Computed values

BaHfTi7O3N7 (space group I4/mmm)
functional: DFT (r2SCAN)
ρ: 6.28 g cm⁻³
energy relative to competing phases: 62 meV atom⁻¹
cohesive energy of the solid: 6.71 eV atom⁻¹
DOS at the Fermi level: 0.28 per eV per atom

VS₂ (space group P6̄2c, hexagonal)
functional: r²SCAN+rVV10
ρ: 3.47 g cm⁻³
energy relative to competing phases: 24 meV atom⁻¹
cohesive energy of the solid: 4.74 eV atom⁻¹